Simulation summary

ZrSn2S3Se3 in P3m1 by rev-vdW-DF2 => m_e* 0.48 mₑ